First-principles data

| Crystal | Space group | System | Theory | Result |
|---|---|---|---|---|
| YFeC2 | Cc | - | PBEsol+DMFT | largest screened d-shell local moment in the paramagnetic phase 0.496 Bohr magnetons; maximum instantaneous local moment of a d shell 1.790 Bohr magnetons; quasiparticle mass enhancement factor m*/mb 1.599 |
| ordered Mg0.5Cd0.5Sc2O | R-3m | superlattice, 1/1 stacking | HSE06 | calculated band gap Eg 0.00 eV |